Simulation summary

The (110) facet of Al1 Ru3 Ti2 [P4/mmm] (thickness t = 8.6 Å) was studied in MACE-MPA-0 (machine-learned potential), where its γ_surf equals 2.42 J/m2.

Within SOGGA, the (0001) facet of Mo2 Nb2 V3 [R-3m] (thickness t = 6.2 Å) is found to have a work function Φ of 3.71 eV.

Within r²SCAN, SrAuZnSi2 [I-4m2] is found to have a lattice parameter a of 4.314 Å and a lattice constant c of 10.35 Å.

Neutral oxygen at an interstitial site (O_i) in Si1 Y2 Zn5 [P21/m] (pure-element reservoirs, 32-atom supercell) was studied in HSE (remark: doubtful: it includes the strain energy of another functional's geometry), where its formation enthalpy equals -3.21 eV.